[LDA] GaAl5Sb6 (R3), neutral antisite Sb on the Al sublattice (Sb(Al)) (site 2 of 3), calculated in a cell of 48 atoms: calculated max. energy gap near E_F = 0.290 eV, calculated electronic gap between occupied and empty levels = 0.290 eV
[mBJ] lithium fluorosulfate (C2/m): calculated max. energy gap near E_F = 9.548 eV, calculated electronic gap between occupied and empty levels = 9.548 eV